Calculated properties

Q: What does DD-PBE0 on HSE06 geometries give for a complex of Mg incorporated on the Al sublattice and Hf incorporated on the Al sublattice in alpha-alumina (charge -1, spin 1/2, about C3 symmetry, nucleus: Al with 6 O at 1.82 to 2.00 Å, 2.9 Å from the atom with the most spin, mean of 3 alike)?
A: The e²qQ/h of ²⁷Al is 4.12 MHz and the spin-up minus spin-down electron count in the atom's Voronoi cell is 0.003 electrons.

Q: What does r2SCAN on HSE06 geometries give for a complex of Ti incorporated on the Al sublattice and Si incorporated on the Al sublattice in 2H-aluminum nitride (charge +1, spin 1/2, about C1 symmetry, nucleus: Al with 4 N at 1.87 to 1.95 Å, 3.17 Å from the atom with the most spin) (remark: the sign means little, as η is near 1)?
A: The e²qQ/h of ²⁷Al is 3.99 MHz.